Task: estimate the PBEsol result for CdMg₂Se₄Zn (P4̄m2).
Answer: average volume per atom 25.6 Å³ per atom

Q: What does LDA give for Ag₂STe (Cmc2₁)?
A: The ΔHf is -0.01 eV per atom.

Q: What does PBEsol give for Mo₂Ta₃ (R3̄m)?
A: The incompressibility is 238 GPa.

Task: estimate the PBEsol result for Hg6S3SeTe2 (C2/m).
Answer: mean distance between the mercury site and the 6 closest atoms 2.848 Å